Q: What does DFT-r2SCAN give for a free-standing 1.3 nm thick (110) film of Al3Sc (space group Pm-3m) (9 atomic layers, both faces Al-terminated, with 4.2 O atoms/nm² adsorbed in an ordered layer on the top face)?
A: The height of O above the film's highest atom is 0.48 Å and the shortest distance from adsorbed O to Al is 1.75 Å.